ordered Sn₀.₃Ge₀.₃Si₀.₄ (Cm); rev-vdW-DF2; calculated occupied-unoccupied gap: 0.000 eV